Calculated properties

double perovskite ReSr2LiO6 [I4/m, no. 87]
functional: DFT (PBEsol)
volume per atom: 12.1 Å^3/atom

Au [I4/mmm], (100) surface, 8.5 Å film
functional: DFT-LDA
DOS within ~0.2 eV of EF: 0.306 states/eV per atom

monoclinic Mo3Nb2 (100) [C2/m, no. 12], 19.4 Å thick
functional: DFT-LDA
DOS within ~0.2 eV of EF: 0.648 states/eV per atom

Ca2Mn3O8 [C2/m]
functional: r2SCAN meta-GGA
remark: not the ground state; doubtful: it includes the strain energy of another functional's geometry
E_form: -2.53 eV per atom